{"formula": "Ta2Ru3Si2", "sg": "R3m", "case": "Si_Ru^{0} (site 1 of 3), 28-atom supercell, elemental reference states", "xc": "DFT-LDA", "remark": "doubtful", "formation energy [eV]": 3.38}
{"formula": "BaAgSeF(1 0 0) slab", "sg": "P4/nmm", "case": "t_film = 4.3 Å", "xc": "optPBE-vdW", "electron affinity [eV]": 3.40}
{"formula": "RaO(11-20) slab", "sg": "P63/mmc", "case": "t_film = 15.5 Å", "xc": "r2SCAN meta-GGA", "ionization energy [eV]": 2.07}
{"formula": "L12 Mn3Sb(1 1 1) slab", "sg": "Pm-3m", "case": "t_film = 4.3 Å", "xc": "r2SCAN+rVV10", "density of states within about 0.2 eV of the Fermi level [states/eV per atom]": 0.765, "spin polarisation near the Fermi level [%]": -52.87, "largest spin moment on one atom [μB]": 4.104}
{"formula": "V2HfTa2C5", "sg": "R3m", "case": "Vac_V^{0} (site 1 of 2), simulation box of 40 atoms", "xc": "DFT (PBEsol)", "density of states within about 0.4 eV of the Fermi level [states/eV per atom]": 0.350}
{"formula": "Mn2CoGe", "sg": "F-43m", "case": "Au_Co, substituted fraction x = 1/8", "xc": "MACE-MPA-0 (machine-learned potential)", "substitution energy [eV]": 1.68}
{"formula": "β-BeO", "case": "Si_Be, substituted fraction x = 1/16", "xc": "TPSS", "remark": "doubtful: it includes the strain energy of another functional's geometry", "substitution energy [eV]": 5.92}
{"formula": "ScInS2(11-20) slab", "sg": "P63/mmc", "case": "t_film = 3.7 Å", "xc": "HSEsol", "calculated smallest direct gap [eV]": 3.064}
{"formula": "InAlBSb3(0 1 0) slab", "sg": "Cm", "case": "t_film = 8.3 Å", "xc": "SevenNet-l3i5 (machine-learned potential)", "surface energy [J/m²]": 0.36}
{"formula": "RbTlCdSe2(0 1 0) slab", "sg": "C2/m", "case": "t_film = 8.8 Å", "xc": "HISS", "electron affinity [eV]": 1.94}
{"formula": "CaMgAl4", "sg": "F-43m", "xc": "r2SCAN meta-GGA", "density of states within about 0.4 eV of the Fermi level [states/eV per atom]": 0.442}
{"formula": "Ba4Cu3O6Se", "sg": "Im-3m", "xc": "r2SCAN meta-GGA", "density of states within about 0.4 eV of the Fermi level [states/eV per atom]": 0.157}
{"formula": "Ta4Nb3C7", "sg": "R-3m", "case": "Ti_Ta (site 1 of 2), doped with 25% titanium", "xc": "HSE12s", "density of states within about 0.4 eV of the Fermi level [states/eV per atom]": 0.256}
{"formula": "YInGaN3(1 0 0) slab", "sg": "P21", "case": "t_film = 10.6 Å", "xc": "r2SCAN+SOC", "remark": "doubtful: it includes the strain energy of another functional's geometry", "surface energy [J/m²]": 1.65}
{"formula": "SnGe8Si3", "sg": "Pmm2", "case": "V_Si^{0} (site 2 of 3), simulation box of 24 atoms", "xc": "HSE06 hybrid DFT", "calculated gap between filled and empty levels [eV]": 0.000}
{"formula": "Ga3PAs2(1 1 0) slab", "sg": "C2221", "case": "t_film = 5.3 Å", "xc": "DFT (PBEsol)", "remark": "doubtful: the cells may differ in a second way, such as a distortion that only some of them made, so their differences needn't come from the stated change", "electron affinity [eV]": 3.63}
{"formula": "NbVSb4", "sg": "Cm", "xc": "r2SCAN+SOC", "density of states within about 0.4 eV of the Fermi level [states/eV per atom]": 0.308}
{"formula": "Y12In3Al", "sg": "P4/mmm", "case": "neutral In-on-Y antisite (site 5 of 5), 32-atom cell", "xc": "r2SCAN+D3(BJ)", "density of states within about 0.4 eV of the Fermi level [states/eV per atom]": 1.066}
{"formula": "Fe2Cu4AlIn7", "sg": "C2", "xc": "DFT (PBEsol)", "magnetic moment [μB per atom]": 0.17}
{"formula": "RbAuCdS2", "sg": "Pcca", "case": "(001) surface, 3.5 Å film", "xc": "vdW-DF3-opt1", "electron affinity [eV]": 3.38}
{"formula": "SrScCuTe3(0 1 0) slab", "sg": "P21/m", "case": "t_film = 8.4 Å", "xc": "HSEsol", "calculated band gap [eV]": 2.04}
{"formula": "Sr2Pt3Ga4Sn", "sg": "P-4m2", "case": "Ca_Sr, substituted fraction x = 1/8", "xc": "SCAN+rVV10", "remark": "doubtful: it includes the strain energy of another functional's geometry", "substitution energy [eV]": 0.02}
{"formula": "Ca2In8Ga", "sg": "Cmmm", "case": "Ge_In (site 3 of 3), substituted fraction x = 1/24", "xc": "DFT (PBEsol)", "substitution energy [eV]": 0.27}
{"formula": "Ba3SrNb2O9", "sg": "P-3m1", "xc": "r2SCAN meta-GGA", "lattice constant a [Å]": 5.959, "lattice constant c [Å]": 7.656}